DFT results

Crystal & Symmetry & System & Method & Remark & Result \\
\hline
intermetallic SrCa$_{2}$Pd$_{2}$ & P4/mbm & neutral vacant palladium site (Va$_{Pd}$), 30-atom cell & WC & - & near-Fermi-level density of states (DOS, window half-width ≈ 0.4 eV) 0.485 states/eV per atom \\
orthorhombic Pd$_{2}$Sn & - & tungsten substituting for tin (W$_{Sn}$), 1 in 8 & optB88-vdW & - & near-Fermi-level density of states (DOS, window half-width ≈ 0.4 eV) 0.501 states/eV per atom \\
intermetallic Hf$_{2}$CuZn$_{6}$ & P$\bar{3}$m1 & neutral zinc on the hafnium site (Zn$_{Hf}$), 27-atom cell & r2SCAN meta-GGA & - & near-Fermi-level density of states (DOS, window half-width ≈ 0.4 eV) 0.496 states/eV per atom \\
potassium gold bromide K$_{2}$AuBr$_{4}$ & P4/mmm & - & r2SCAN+D4 & - & near-Fermi-level density of states (DOS, window half-width ≈ 0.4 eV) 0.305 states/eV per atom \\
Ta$_{3}$Si$_{5}$C$_{8}$ & Pm & gallium substituting for silicon (Ga$_{Si}$) (site 4 of 5), 1 in 10 & r2SCAN+SOC & - & near-Fermi-level density of states (DOS, window half-width ≈ 0.4 eV) 0.338 states/eV per atom \\
intermetallic Pt$_{9}$AlSn$_{2}$ & P4/mmm & - & r2SCAN+rVV10 & - & near-Fermi-level density of states (DOS, window half-width ≈ 0.4 eV) 0.394 states/eV per atom \\
strontium zinc indium germanide Sr$_{2}$Zn$_{4}$In$_{3}$Ge & C222 & gallium substituting for zinc (Ga$_{Zn}$) (site 2 of 3), 1 in 12 & r2SCAN meta-GGA & - & near-Fermi-level density of states (DOS, window half-width ≈ 0.4 eV) 0.320 states/eV per atom \\
Ge$_{10}$Si$_{5}$C & P1 & neutral vacant silicon site (Va$_{Si}$) (site 1 of 5), 32-atom cell & HSE06 hybrid DFT & doubtful: the average over energy may be far from the value at the Fermi level itself, and can even change the other way & near-Fermi-level density of states (DOS, window half-width ≈ 0.4 eV) 0.065 states/eV per atom \\
intermetallic Fe$_{2}$Ni$_{3}$Pt$_{4}$ & Fmm2 & - & MS-B86bl & - & near-Fermi-level density of states (DOS, window half-width ≈ 0.4 eV) 0.726 states/eV per atom; spin polarisation in the vicinity of the Fermi level -38.99 %; largest local magnetic moment (spin contribution) 3.177 Bohr magnetons \\
Ta6NbN7 & Amm2 & neutral N interstitial, 28-atom cell & vdW-DF & - & near-Fermi-level density of states (DOS, window half-width ≈ 0.4 eV) 0.165 states/eV per atom \\
rock-salt TaC & Fm$\bar{3}$m & - & TM & - & near-Fermi-level density of states (DOS, window half-width ≈ 0.4 eV) 0.311 states/eV per atom \\
vanadium rhodium silicide V$_{6}$RhSi & Pm$\bar{3}$ & arsenic substituting for silicon (As$_{Si}$), 1 in 4 & r2SCAN meta-GGA & - & near-Fermi-level density of states (DOS, window half-width ≈ 0.4 eV) 1.075 states/eV per atom \\
intermetallic MgRh$_{2}$Al & Fm$\bar{3}$m & neutral carbon interstitial defect (C$_{i}$), 32-atom cell & r2SCAN meta-GGA & - & near-Fermi-level density of states (DOS, window half-width ≈ 0.4 eV) 0.263 states/eV per atom \\
intermetallic BaGa$_{3}$Al$_{4}$ & P4/mmm & neutral vacant gallium site (Va$_{Ga}$) (5-fold site), 32-atom cell & r2SCAN meta-GGA & - & near-Fermi-level density of states (DOS, window half-width ≈ 0.4 eV) 0.263 states/eV per atom \\
WPt14Pd & P4/mmm & neutral W-on-Pt antisite (site 2 of 5), 32-atom cell & r2SCAN meta-GGA & - & near-Fermi-level density of states (DOS, window half-width ≈ 0.4 eV) 1.068 states/eV per atom \\
HfTa3V4C8 & Pm & Nb substituting for V (site 2 of 4), 1 in 8 & r2SCAN+SOC & - & near-Fermi-level density of states (DOS, window half-width ≈ 0.4 eV) 0.403 states/eV per atom \\
intermetallic Nb$_{8}$Mn$_{5}$Fe$_{3}$ & Pm$\bar{3}$m & - & DFT (PBEsol) & - & near-Fermi-level density of states (DOS, window half-width ≈ 0.4 eV) 0.788 states/eV per atom; spin polarisation in the vicinity of the Fermi level 31.20 %; Voigt–Reuss–Hill shear modulus 79.19 GPa; Hill Young's modulus E$_{H}$ 213.1 GPa; elastic stiffness coefficient c$_{11}$ 377.5 GPa; elastic stiffness coefficient c$_{12}$ 156.3 GPa \\
scandium hafnium nitride ScHfN$_{2}$ & R$\bar{3}$m & neutral vacant scandium site (Va$_{Sc}$), 28-atom cell & OFR2 & - & near-Fermi-level density of states (DOS, window half-width ≈ 0.4 eV) 0.198 states/eV per atom \\
L12 ScAl$_{3}$ & - & neutral scandium on the aluminum site (Sc$_{Al}$), 32-atom cell & WC & - & near-Fermi-level density of states (DOS, window half-width ≈ 0.4 eV) 0.388 states/eV per atom \\
intermetallic NbRuPt$_{2}$ & P4/mmm & - & DFT (PBEsol) & - & near-Fermi-level density of states (DOS, window half-width ≈ 0.4 eV) 0.574 states/eV per atom \\
Sr2IrCoSi2 & P-4m2 & Fe substituting for Ir, 1 in 4 & HSE12s & - & near-Fermi-level density of states (DOS, window half-width ≈ 0.4 eV) 0.442 states/eV per atom \\
intermetallic Ti$_{3}$CoZn$_{2}$ & P4/mmm & - & revTPSS & doubtful: the cells may be in different spin or electronic states, so their differences needn't come from the stated change & near-Fermi-level density of states (DOS, window half-width ≈ 0.4 eV) 0.952 states/eV per atom \\
Si$_{4}$CGe$_{3}$ & Cm & - & HISS & - & near-Fermi-level density of states (DOS, window half-width ≈ 0.4 eV) 0.021 states/eV per atom \\
V4W3Cr & P4/mmm & neutral V vacancy (14-fold site), 32-atom cell & r2SCAN meta-GGA & - & near-Fermi-level density of states (DOS, window half-width ≈ 0.4 eV) 0.938 states/eV per atom \\